We ran the study of doping limits (r2SCAN, against HSE06's band edges) on BaCuScSe₃ [Cmcm] and found that its p-type doping limit above the valence-band top is -0.62 eV and its n-type doping limit below the conduction-band bottom is 0.39 eV. We ran the study of doping limits (r2SCAN, against HSE06's band edges) on KZnGaP₂ [I4̄m2] and found that its p-type doping limit above the valence-band top is 0.04 eV and its n-type doping limit below the conduction-band bottom is 0.07 eV. When ordered Mg₀.₂₅Cd₀.₅Zn₀.₂₅S [Pc] is calculated with the study of doping limits (r2SCAN, against HSE06's band edges), the p-type doping limit above the valence-band top is 0.11 eV and the n-type doping limit below the conduction-band bottom is -0.33 eV. When ordered In₀.₅Ga₀.₅As [Pmc2₁] is calculated with the study of doping limits (r2SCAN, against HSE06's band edges), the p-type doping limit above the valence-band top is -0.85 eV and the n-type doping limit below the conduction-band bottom is -0.80 eV. When K₂PdTe₂ [Immm] is calculated with the study of doping limits (r2SCAN+rVV10, against HSE06's band edges), the p-type doping limit above the valence-band top is -0.98 eV and the n-type doping limit below the conduction-band bottom is -0.58 eV. We ran the study of doping limits (r2SCAN, against HSE06's band edges) on ordered Ge₀.₁₂₅Si₀.₈₇₅ [P6₃mc] and found that its p-type doping limit above the valence-band top is -1.49 eV and its n-type doping limit below the conduction-band bottom is -1.21 eV. We ran the study of doping limits (r2SCAN+rVV10, against HSE06's band edges) on ordered Ge₀.₁Si₀.₉ [C222₁] and found that its p-type doping limit above the valence-band top is -0.49 eV and its n-type doping limit below the conduction-band bottom is -0.92 eV. We ran the study of doping limits (r2SCAN, against HSE06's band edges) on Ca₁₇PbO₁₈ [P4/mmm] and found that its p-type doping limit above the valence-band top is -0.57 eV and its n-type doping limit below the conduction-band bottom is 2.15 eV.